Crystal & Space group & Functional & Energy of formation [eV/atom] \\
\hline
K3CuMg2F9 & C2/m & r2SCAN & -3.2 \\
orthorhombic Ca$_3$SbP & Pnma & r²SCAN+rVV10 & -1.3 \\
monoclinic ZrTi$_4$Ir & C2/m & r2SCAN & -0.4 \\
monoclinic Tl$_3$ErBi$_2$Se$_6$ & C2/m & r²SCAN+rVV10 & -0.9 \\
tetragonal LaMoO$_4$ & I4$_1$/a & r²SCAN+U & -2.9 \\
orthorhombic Mg$_8$Pt$_2$Ag & Imm2 & r2SCAN & -0.4 \\
monoclinic BaAgZnF$_7$ & P2$_1$/c & r2SCAN & -2.5 \\
triclinic KAg$_2$VBr$_6$ & P1 & r²SCAN+U+rVV10 & -0.9 \\
triclinic Tl$_2$BeSnF$_6$ & P1 & r2SCAN & -2.5 \\
trigonal RbAgTeCl$_6$ & P312 & r²SCAN+rVV10 & -1.1 \\
orthorhombic Zn2AgMgBa & Imm2, No. 44 & r2SCAN & -0.2 \\
orthorhombic YAgSnTe$_3$ & Cmcm & r²SCAN+rVV10 & -0.8 \\
tetragonal TeSe & I4/m & r²SCAN+rVV10 & 0.1 \\
tetragonal WFePt$_2$ & P4/mmm & r2SCAN & -0.3 \\
orthorhombic hafnium & Fmm2 & r2SCAN & 0.1 \\
monoclinic Pt$_3$In$_5$Sn & C2/c & r2SCAN & -0.6 \\
tetragonal La$_2$PtCu$_3$Ga$_4$ & P$\bar{4}$m2 & r2SCAN & -0.6 \\
monoclinic Li$_4$CrGeO$_6$ & C2 & r²SCAN+U & -2.2 \\
monoclinic Ba$_2$Ag$_2$CuZnF$_{14}$ & C2/c & r²SCAN+U & -2.4 \\
monoclinic La$_6$P$_5$F & C2/m & r²SCAN+rVV10 & -2.0 \\
orthorhombic CaNiAl$_3$ & Pnma & r2SCAN & -0.5 \\
CoV3O8 & P1 & r²SCAN+U & -2.2 \\
hexagonal Zr$_3$Mn$_3$Ge$_2$Si & P$\bar{6}$2m & r2SCAN & -0.7 \\
tetragonal Hf$_2$Ni$_9$Zn & P4/mmm & r2SCAN & -0.4 \\
tetragonal Ba$_4$Sr$_5$ & I4/mmm & r2SCAN & 0.0 \\
orthorhombic Zn$_4$As$_2$Se & Cmcm & r2SCAN & -0.3 \\
tetragonal AgAu$_2$GeTe$_4$ & I$\bar{4}$2m & r²SCAN+rVV10 & 0.0 \\
Pt2Ga & P63/mmc & r2SCAN & -0.5 \\
Mn2RhN & R-3m & r2SCAN & -0.5 \\
tetragonal Ca$_2$MgPd$_3$Ge$_4$ & P$\bar{4}$m2 & r2SCAN & -0.6 \\
tetragonal Na$_4$SbI & I4$_1$/amd & r²SCAN+rVV10 & -0.8 \\
Mg4Rh2Ag3 & P-3m1 & r2SCAN & -0.3 \\